Calculated properties

At the PBEsol level, polar orthorhombic (Pca21) Hf0.5Zr0.5O2 with Ba on 3.12% of the cation sites and compensating vacancies on 1.56% of the O sites (stress-free, one quasi-random Zr16Hf15BaO63 cell) shows a mean static permittivity (at fixed strain) of 24.7, a static permittivity along the long axis a (at fixed strain) of 21.8, a static permittivity along b (at fixed strain) of 26.3 and a static permittivity along the polar axis c (at fixed strain) of 25.8. At the PBEsol level, ZrO2 (polar orthorhombic Pca2₁) doped with Zn on 6.25% of the cation sublattice and charge-balanced by vacancies on 3.12% of O sites (zero stress, one Zr30Zn2O62 special quasirandom structure (SQS)) shows a mean static permittivity (at fixed strain) of 27.5, a static permittivity along the long axis a (at fixed strain) of 22.2, a static permittivity along b (at fixed strain) of 28.1 and a static permittivity along the polar axis c (at fixed strain) of 32.2. According to PBEsol, monoclinic (P21/c) ZrO2 with Sc on 12.5% of the cation sites and Nb on 12.5% of the cation sites (stress-free, one quasi-random Zr24Sc4Nb4O64 cell) has a mean static permittivity (at fixed strain) of 22.0, a lowest principal static permittivity (at fixed strain) of 17.7, a middle principal static permittivity (at fixed strain) of 23.1 and a highest principal static permittivity (at fixed strain) of 25.3. According to r²SCAN, HfO2:Ba (3.12 cat%) in the monoclinic P21/c phase with compensating V_O on 1.56% of sites (lattice-matched to the polar phase's (111) plane under -1% biaxial strain, own minimum-energy orientation, cation disorder from a single Hf31BaO63 SQS) (remark: not checked against measurements) has a mean static permittivity (at fixed strain) of 22.1, a static permittivity normal to the film (at fixed strain, with its long axis at about 55° to the film's normal, its twofold axis at about 55° to the film's normal and the normal within its acute angle) of 20.0, a mean optical permittivity of 4.51, a lowest principal static permittivity (at fixed strain) of 15.7, a middle principal static permittivity (at fixed strain) of 21.5 and a highest principal static permittivity (at fixed strain) of 29.1. According to r²SCAN, Al,Gd-codoped m-Hf0.5Zr0.5O2 (P21/c), 6.25% Al and 6.25% Gd per cation site, compensating V_O on 3.12% of O sites (zero stress, one Hf14Zr14Al2Gd2O62 special quasirandom structure (SQS)) (remark: a more distorted form of the stress-free monoclinic phase is lower) has a mean static permittivity (at fixed strain) of 18.8, a lowest principal static permittivity (at fixed strain) of 16.1, a middle principal static permittivity (at fixed strain) of 19.3 and a highest principal static permittivity (at fixed strain) of 21.1. At the r²SCAN+rVV10 level, Al–Gd co-doped polar o-phase ZrO2 (Pca2_1) with Al on 6.25% and Gd on 6.25% of cation sites, compensated by vacancies on 3.12% of O sites (zero stress, one Zr28Al2Gd2O62 special quasirandom structure (SQS)) (remark: a more distorted form of the stress-free polar phase is lower) shows a mean static permittivity (at fixed strain) of 25.5, a static permittivity along the long axis a (at fixed strain) of 20.0, a static permittivity along b (at fixed strain) of 27.2 and a static permittivity along the polar axis c (at fixed strain) of 29.2. According to LDA, tetragonal (P42/nmc) HfO2 with Gd on 6.25% of the cation sites and compensating vacancies on 1.56% of the O sites (clamped to the polar phase's (001) plane at 0% biaxial strain, in its own lowest orientation, one quasi-random Hf30Gd2O63 cell) (remark: the same calculation in r2SCAN+rVV10 missed its lab check; the tetragonal cell is distorted, and is tetragonal only on average) has a mean static permittivity (at fixed strain) of 30.5, a static permittivity normal to the film (at fixed strain, with its fourfold axis in the film's plane) of 32.3, a lowest principal static permittivity (at fixed strain) of 22.2, a middle principal static permittivity (at fixed strain) of 29.8 and a highest principal static permittivity (at fixed strain) of 39.4. At the r²SCAN level, Hf0.5Zr0.5O2 (polar orthorhombic Pca2₁) doped with Zn on 3.12% of the cation sublattice and charge-balanced by vacancies on 1.56% of O sites ((001) thin film under -2% biaxial strain, one quasirandom Zr16Hf15ZnO63 supercell) (remark: not checked against measurements) shows a mean static permittivity (at fixed strain) of 22.6, a static permittivity normal to the film (at fixed strain) of 25.7, a mean optical permittivity of 4.85, a static permittivity along the long axis a (at fixed strain) of 19.3, a static permittivity along b (at fixed strain) of 22.9 and a static permittivity along the polar axis c (at fixed strain) of 25.7. At the r²SCAN+rVV10 level, Ga/Nb co-substituted Pca2₁ ZrO2 (Ga on 6.25% of cation sites, Nb on 6.25% of cation sites) (zero stress, one Zr28Ga2Nb2O64 special quasirandom structure (SQS)) shows a mean static permittivity (at fixed strain) of 26.5, a static permittivity along the long axis a (at fixed strain) of 21.2, a static permittivity along b (at fixed strain) of 28.7 and a static permittivity along the polar axis c (at fixed strain) of 29.7. According to r²SCAN+rVV10 with PBEsol's Born charges and ε∞, a TiO2/SnO2 superlattice (anatase structure, (001) orientation) (3 and 1 cation planes in turn, stress-free, space group P-4m2, the ideal anatase cell's axes a ≤ b, single domain at 0 K and fixed strain) (remark: this method missed its lab check) has a mean static permittivity of 45.7, a static permittivity normal to the layers of 18.2, a static permittivity along a of 59.4, a static permittivity along b of 59.4 and a static permittivity along c of 18.2. According to r²SCAN, polar orthorhombic (Pca21) ZrO2 with Pb on 6.25% of the cation sites and compensating vacancies on 3.12% of the O sites (stress-free, one quasi-random Zr30Pb2O62 cell) has a mean static permittivity (at fixed strain) of 26.9, a static permittivity along the long axis a (at fixed strain) of 23.6, a static permittivity along b (at fixed strain) of 27.5 and a static permittivity along the polar axis c (at fixed strain) of 29.5. At the LDA level, anatase TiO2 with 4 Ti replaced by Sn in a supercell of 8 formula units (single SQS, zero stress, space group P2221, ideal anatase axes with a ≤ b, single domain at 0 K and constant strain) (remark: the same calculation in r2SCAN+rVV10 missed its lab check) shows a mean static permittivity of 35.0, a static permittivity along a of 45.6, a static permittivity along b of 45.6 and a static permittivity along c of 13.9.